PET-MAD-S 1.6 (machine-learned potential) run on Ga4As3N in P-43m finished: bulk modulus = 82 GPa
rev-vdW-DF2 run on NbW3S4Se4 in Cm finished: energy of formation = -0.83 eV/atom
PBEsol run on ordered Hf₀.₅Ti₀.₅O₂ in P4̄2₁m, #113, (100) surface, 7.1 Å film (remark: doubtful: it includes the strain energy of another functional's geometry) finished: surface energy = 1.23 J/m2
LDA run on CsZnBAs₂O₈ in P1̄, #2 finished: energy of formation = -1.95 eV/atom
AM05 run on HfTiS2Se2, sheet finished: electron affinity = 5.38 eV
PBEsol run on ordered TiGe₀.₅Si₁.₅ in P2/c, #13, (001) surface, 6.4 Å film finished: mean distance to the nearest neighbour = 2.542 Å, distance between the film's outermost nuclei = 4.707 Å, shortest distance between two atoms = 2.482 Å
PBE run on TaW3S8 in Pmm2, neutral W vacancy (site 2 of 3), 24-atom cell finished: density of states within about 0.4 eV of the Fermi level = 0.539 states/eV per atom
SevenNet-0 (machine-learned potential) run on CrPAs in C2/m (remark: doubtful: it relaxed to a cell whose proportions differ from the given one's by over 8%) finished: shear modulus (Hill average) = 41.18 GPa, Young's modulus (Hill average) = 111.3 GPa, Poisson's ratio (Hill average) = 0.351, longitudinal speed of sound in a polycrystal = 5.424 km/s, transverse speed of sound in a polycrystal = 2.597 km/s, elastic Debye temperature = 358.1 K